Simulation summary

[r2SCAN] CsPuTaO6 (space group Imma): distance to the next valence band of its spin = 0.00 eV
[HSE06] monoclinic SrBiCoRuO6 (space group No. 7): calculated band gap = 1.89 eV
[r2SCAN] rhombohedral BaCa2Zn2Sn2 (space group No. 166): reflectance (450 nm) = 58 %, reflectance (550 nm) = 54 %, reflectance (633 nm) = 52 %, reflectance (650 nm) = 51 %
[r²SCAN+U] monoclinic Gd4U2O11 (space group No. 5): volume = 14.1 Å³ per atom
[r2SCAN] monoclinic strontium bromate (space group No. 9): volume = 15.9 Å³ per atom
[r2SCAN] La4AgN2 (space group Cmcm): states at the Fermi level = 0.65 per eV per atom
[r²SCAN+rVV10] Ga2SnTe (space group I-42d): hole mass (in the ab plane) = 0.36 m_e, hole mass (along c) = 0.35 m_e
[r2SCAN] orthorhombic NbMnB3 (space group No. 63): field gradient Vzz (Nb) = 4.29 ×10²¹ V/m², field gradient's asymmetry (Nb) = 0.60, quadrupole coupling size (Nb) = 33.2 MHz, highest NQR line (Nb) = 5.37 MHz, field gradient Vzz (Mn) = -3.34 ×10²¹ V/m², field gradient's asymmetry (Mn) = 0.29
[r2SCAN] monoclinic lead diselenite (space group No. 14): nearest neighbours (Se–O) = 1.66 Å, nearest neighbours (Pb–O) = 2.46 Å
[r²SCAN+rVV10] cubic Sr4Sb3 (space group No. 220): states at the Fermi level = 0.84 per eV per atom
[r2SCAN] orthorhombic pentacopper silicide (space group No. 65): electrons per atom (filled shells, Cu 3d) = 9.7, band centre from the Fermi level (filled shells, Cu 3d) = -3.42 eV, electrons per atom (filled shells, Si 3p) = 3.4, band centre from the Fermi level (filled shells, Si 3p) = -4.59 eV
[r2SCAN] cubic Na2PbF4 (space group No. 227): field gradient Vzz (F) = 2.68 ×10²¹ V/m², field gradient's asymmetry (F) = 0.00